Calculated properties

| Formula | Case | Method | Remark | Result |
|---|---|---|---|---|
| amorphous In-Ga-Zn oxide (In:Ga:Zn = 4:1:1) | In atom (bonded to 6 O at 2.06 to 2.42 Å), defect-free, quenched sample 4 | HSE06 on r2SCAN geometries | such values missed their lab check, which had only other elements; a learned potential made the glass | ¹¹⁵In quadrupolar coupling constant C_Q -346 MHz |
| non-crystalline In-Zn oxide of metal composition In:Zn = 5:1 | In atom (bonded to 5 O; 2.80 Å from the defect) at an O vacancy (charge 0; the missing O was bonded to 4 In; nearest metals In at 1.8 Å, In at 2.0 Å, In at 2.8 Å, In at 2.8 Å and In at 3.7 Å) | LAK on r2SCAN geometries | such values missed their lab check, which had only other elements; a learned potential made the glass; the structure isn't a minimum in HSE06; it may ionize in a larger cell; includes a lasting rearrangement of the glass | ¹¹⁵In quadrupolar coupling constant C_Q -158 MHz |
| amorphous oxide with a metal composition of In:Ga:Zn = 4:2:3 | In atom (bonded to 6 O; 2.71 Å from the defect) at interstitial H (charge -1; as a hydroxyl; nearest metals In at 2.6 Å, In at 2.7 Å, In at 2.8 Å, In at 2.8 Å and Zn at 3.1 Å) | r2SCAN | such values missed their lab check, which had only other elements; a learned potential made the glass; it may ionize in a larger cell; metals trap two of the electrons, and in HSE06 such forms are almost never as stable as charge +1; includes a lasting rearrangement of the glass | ¹¹⁵In quadrupolar coupling constant C_Q 70 MHz; η (EFG) 0.81 |
| amorphous In-Ga-Zn oxide (In:Ga:Zn = 2:3:1) | In atom (bonded to 6 O; 2.42 Å from the defect) at an O vacancy holding two H (charge 0; as two H on metals; the missing O was bonded to 2 In, 1 Ga and 1 Zn; nearest metals In at 1.8 Å, Ga at 2.1 Å, Zn at 2.4 Å, In at 2.4 Å and In at 3.4 Å) | r2SCAN | such values missed their lab check, which had only other elements; a learned potential made the glass | ¹¹⁵In quadrupolar coupling constant C_Q -287 MHz; η (EFG) 0.41 |
| amorphous InGaZnO4 | In atom (bonded to 5 O and 1 H; to 6 O without the defect; 2.33 Å from the defect) at an O vacancy holding one H (charge -1; as H on metal; the missing O was bonded to 3 In and 1 Zn; nearest metals Zn at 1.6 Å, In at 1.9 Å, In at 2.4 Å, In at 2.4 Å and Ga at 3.5 Å) | LAK on r2SCAN geometries | such values missed their lab check, which had only other elements; a learned potential made the glass; metals trap two of the electrons, and in HSE06 such forms are almost never as stable as charge +1 | ¹¹⁵In quadrupolar coupling constant C_Q -181 MHz |
| amorphous In-Ga oxide (In:Ga = 3:1) | In atom (bonded to 5 O; 3.42 Å from the defect) at an O vacancy (charge +2; the missing O was bonded to 3 In and 1 Ga; nearest metals Ga at 1.9 Å, In at 2.3 Å, In at 2.5 Å, In at 2.5 Å and In at 3.4 Å) | LAK on r2SCAN geometries | such values missed their lab check, which had only other elements; a learned potential made the glass; includes a lasting rearrangement of the glass | ¹¹⁵In quadrupolar coupling constant C_Q -190 MHz |
| amorphous oxide with a metal composition of In:Ga:Zn = 2:2:1 | In atom (neighbours O at 2.13, 2.21, 2.23, 2.26 and 2.31 Å; H at 1.82 Å; nearest metal In at 3.06 Å; 1.82 Å from the defect) at interstitial H (charge -1; as H on metal; nearest metals In at 1.8 Å, In at 2.1 Å, Ga at 3.3 Å, Zn at 3.4 Å and In at 3.6 Å) | r2SCAN | such values missed their lab check, which had only other elements; a learned potential made the glass; usually not the lowest form at this charge | ¹¹⁵In quadrupolar coupling constant C_Q -204 MHz; η (EFG) 0.48 |
| amorphous oxide with a metal composition of In:Ga:Zn = 3:1:2 | In atom (bonded to 5 O at 2.04 to 2.21 Å), pristine, quenched model 3 | HSE06 on r2SCAN geometries | such values missed their lab check, which had only other elements; a learned potential made the glass; the sign means little, as η is near 1 | ¹¹⁵In quadrupolar coupling constant C_Q -302 MHz |
| amorphous oxide with a metal composition of In:Ga:Zn = 5:1:3 | In atom (bonded to 6 O; 3.68 Å from the defect) at an O vacancy holding one H (charge +1; as H on metal; the missing O was bonded to 1 Ga and 2 Zn; nearest metals Ga at 1.8 Å, Zn at 2.0 Å, Zn at 2.3 Å, Zn at 2.9 Å and Zn at 3.2 Å) | LAK on r2SCAN geometries | such values missed their lab check, which had only other elements; a learned potential made the glass | ¹¹⁵In quadrupolar coupling constant C_Q 273 MHz |
| amorphous oxide with a metal composition of In:Ga:Zn = 1:2:1 | In atom (neighbours O at 2.13, 2.14, 2.17, 2.22 and 2.24 Å; nearest metal Zn at 3.18 Å; 2.02 Å from the defect) at an O vacancy (charge +2; the missing O was bonded to 2 In and 1 Ga; nearest metals Ga at 2.0 Å, In at 2.0 Å, In at 2.9 Å, In at 3.4 Å and Ga at 3.5 Å) | HSE06 on r2SCAN geometries | such values missed their lab check, which had only other elements; a learned potential made the glass; includes a lasting rearrangement of the glass | ¹¹⁵In quadrupolar coupling constant C_Q -167 MHz; η (EFG) 0.72 |
| non-crystalline In-Zn oxide of metal composition In:Zn = 1:2 | In atom (bonded to 6 O at 2.09 to 2.52 Å), pristine, quenched model 1 | HSE06 on r2SCAN geometries | such values missed their lab check, which had only other elements; a learned potential made the glass | ¹¹⁵In quadrupolar coupling constant C_Q 329 MHz |
| amorphous oxide with a metal composition of In:Ga:Zn = 1:4:1 | In atom (bonded to 6 O; 3.81 Å from the defect) at an O vacancy (charge +2; the missing O was bonded to 1 In and 2 Ga; nearest metals Ga at 1.7 Å, Ga at 2.1 Å, In at 2.8 Å, Zn at 3.0 Å and Ga at 3.4 Å) | HSE06 on r2SCAN geometries | such values missed their lab check, which had only other elements; a learned potential made the glass | ¹¹⁵In quadrupolar coupling constant C_Q 258 MHz |
| amorphous In-Zn oxide (In:Zn = 1:1) | In atom (bonded to 6 O at 2.14 to 2.28 Å), defect-free, quenched sample 4 | r2SCAN with semicore states | such values missed their lab check, which had only other elements; a learned potential made the glass | ¹¹⁵In quadrupolar coupling constant C_Q 150 MHz |
| amorphous oxide with a metal composition of In:Ga:Zn = 2:1:1 | In atom (bonded to 5 O; to 6 O without the defect; 3.76 Å from the defect) at an O vacancy (charge +2; the missing O was bonded to 2 In and 1 Ga; nearest metals In at 2.3 Å, Ga at 2.4 Å, In at 2.4 Å, In at 2.7 Å and Ga at 3.5 Å) | LAK on r2SCAN geometries | such values missed their lab check, which had only other elements; a learned potential made the glass; includes a lasting rearrangement of the glass | ¹¹⁵In quadrupolar coupling constant C_Q 248 MHz |
| non-crystalline In-Ga oxide of metal composition In:Ga = 1:1 | In atom (bonded to 6 O; 2.85 Å from the defect) at interstitial H (charge +1; as a hydroxyl; nearest metals In at 2.7 Å, Ga at 2.7 Å, In at 2.7 Å, Ga at 2.8 Å and In at 2.9 Å) | LAK on r2SCAN geometries | such values missed their lab check, which had only other elements; a learned potential made the glass; includes a lasting rearrangement of the glass | ¹¹⁵In quadrupolar coupling constant C_Q 197 MHz |
| amorphous oxide with a metal composition of In:Ga:Zn = 5:1:6 | In atom (bonded to 4 O; 3.56 Å from the defect) at interstitial H (charge -1; as a hydroxyl; nearest metals Zn at 2.4 Å, Zn at 2.5 Å, In at 2.7 Å, Zn at 2.9 Å and Zn at 3.3 Å) | r2SCAN | such values missed their lab check, which had only other elements; a learned potential made the glass; it may ionize in a larger cell; metals trap two of the electrons, and in HSE06 such forms are almost never as stable as charge +1 | ¹¹⁵In quadrupolar coupling constant C_Q 136 MHz; η (EFG) 0.45 |
| amorphous In2O3 | In atom (bonded to 6 O; 3.26 Å from the defect) at interstitial H (charge -1; as H on metal; nearest metals In at 1.8 Å, In at 2.0 Å, In at 2.8 Å, In at 3.2 Å and In at 3.3 Å) | LAK on r2SCAN geometries | such values missed their lab check, which had only other elements; a learned potential made the glass; usually not the lowest form at this charge | ¹¹⁵In quadrupolar coupling constant C_Q 200 MHz |
| amorphous In-Ga-Zn oxide (In:Ga:Zn = 2:1:2) | In atom (bonded to 6 O; to 5 O without the defect; 2.66 Å from the defect) at interstitial H (charge +1; as a hydroxyl; nearest metals In at 2.6 Å, Zn at 2.7 Å, In at 2.7 Å, In at 2.7 Å and In at 2.8 Å) | r2SCAN | such values missed their lab check, which had only other elements; a learned potential made the glass; the sign means little, as η is near 1 | ¹¹⁵In quadrupolar coupling constant C_Q 206 MHz; η (EFG) 0.92 |
| amorphous oxide with a metal composition of In:Ga:Zn = 3:2:1 | In atom (bonded to 5 O; 3.79 Å from the defect) at an O vacancy (charge 0; the missing O was bonded to 2 In and 1 Ga; nearest metals In at 1.8 Å, In at 2.3 Å, Ga at 2.6 Å, Ga at 3.0 Å and Ga at 3.3 Å) | r2SCAN | such values missed their lab check, which had only other elements; a learned potential made the glass; it may ionize in a larger cell | ¹¹⁵In quadrupolar coupling constant C_Q -162 MHz; η (EFG) 0.87 |
| amorphous oxide with a metal composition of In:Ga:Zn = 1:1:4 | In atom (bonded to 6 O; to 5 O without the defect; 2.63 Å from the defect) at an O vacancy holding two H (charge +2; as one H on metal and a hydroxyl; the missing O was bonded to 2 Ga and 1 Zn; nearest metals Ga at 1.8 Å, Zn at 1.9 Å, Ga at 2.0 Å, Ga at 3.2 Å and Ga at 3.4 Å) | r2SCAN | such values missed their lab check, which had only other elements; a learned potential made the glass; the sign means little, as η is near 1 | ¹¹⁵In quadrupolar coupling constant C_Q -160 MHz; η (EFG) 0.97 |
| amorphous oxide with a metal composition of In:Ga:Zn = 3:1:1 | In atom (bonded to 5 O; 3.67 Å from the defect) at an O vacancy (charge +2; the missing O was bonded to 2 In and 1 Zn; nearest metals In at 2.6 Å, In at 2.6 Å, Zn at 2.9 Å, Ga at 3.1 Å and In at 3.5 Å) | HSE06 on r2SCAN geometries | such values missed their lab check, which had only other elements; a learned potential made the glass; includes a lasting rearrangement of the glass | ¹¹⁵In quadrupolar coupling constant C_Q 328 MHz |
| non-crystalline In-Ga oxide of metal composition In:Ga = 2:1 | In atom (with a share of the trapped electrons; neighbours O at 2.08, 2.10 and 2.12 Å; nearest metal In at 2.90 Å; 3.64 Å from the defect) at interstitial H (charge -1; as a hydroxyl; nearest metals Ga at 2.3 Å, In at 2.6 Å, Ga at 2.7 Å, In at 3.0 Å and Ga at 3.5 Å) | HSE06 on r2SCAN geometries | such values missed their lab check, which had only other elements; a learned potential made the glass; it may ionize in a larger cell; metals trap two of the electrons, and in HSE06 such forms are almost never as stable as charge +1; includes a lasting rearrangement of the glass | ¹¹⁵In quadrupolar coupling constant C_Q 207 MHz; η (EFG) 0.46 |
| amorphous In-Ga-Zn oxide (In:Ga:Zn = 10:1:1) | In atom (bonded to 6 O; 3.98 Å from the defect) at interstitial H (charge -1; as H on metal; nearest metals Zn at 1.8 Å, In at 2.0 Å, In at 2.1 Å, Zn at 3.2 Å and In at 3.3 Å) | HSE06 on r2SCAN geometries | such values missed their lab check, which had only other elements; a learned potential made the glass; usually not the lowest form at this charge | ¹¹⁵In quadrupolar coupling constant C_Q 152 MHz |